Calculated properties

[hybrid DFT (HSE06)] gallium mononitride, complex of indium substituting for gallium and a vacant gallium site, charge -2, spin 1/2, about Cs symmetry, nucleus: Ga with 4 N at 1.85 to 1.99 Å, 3.84 Å from the atom with the most spin, mean of 2 alike (remark: the isotropic part lacks core polarization): Fermi contact term for ⁶⁹Ga = -6.34 MHz, anisotropic part (A∥ − a_iso)/2 of the ⁶⁹Ga hyperfine interaction = 0.29 MHz